Simulation summary

With DFT-PBE, we obtain for RbCuVN2 [#115] a DOS within ~0.2 eV of EF of 0.366 states/eV per atom, a spin polarization around the Fermi energy of 63.21 % and a largest on-site spin moment of 0.936 Bohr magnetons.

With optB88-vdW, we obtain for ZrPtNi2Si4 [#6] (+1.5% shear strain between [010] and [001]) a DOS within ~0.2 eV of EF of 0.394 states/eV per atom.

Calculations on Hf2TiNiSi4 [#6] (+1.8% shear strain between [100] and [010]) with DFT-PBEsol yield a DOS within ~0.2 eV of EF of 0.533 states/eV per atom, a strain energy Es of 1.249 meV atom⁻¹ and a σ_shear of 1.445 GPa.

With DFT-r2SCAN, we obtain for NiPdGeSi [#31] a DOS within ~0.2 eV of EF of 0.292 states/eV per atom.

Calculations on B2 AlPd [Pm-3m] (+1.6% uniaxial strain along [110]) with DFT-PBEsol yield a DOS within ~0.2 eV of EF of 0.317 states/eV per atom, a strain energy Es of 1.453 meV atom⁻¹ and a stress along the uniaxial loading direction (positive for tension) of 2.408 GPa.

Calculations on dimolybdenum nitride (Mo2N) [#141] with DFT-PBE yield a DOS within ~0.2 eV of EF of 0.675 states/eV per atom.

Calculations on diindium monoxide (In2O) [#224] with DFT-PBE yield a DOS within ~0.2 eV of EF of 0.552 states/eV per atom, a stiffness matrix element C11 of 56.58 GPa, a stiffness matrix element C12 of 35.73 GPa and a stiffness matrix element C44 of -10.45 GPa.

Calculations on Fe3Co [#44] with revTPSS (remark: doubtful) yield a DOS within ~0.2 eV of EF of 1.396 states/eV per atom and a mean Fermi speed of 2.724 10⁵ m/s.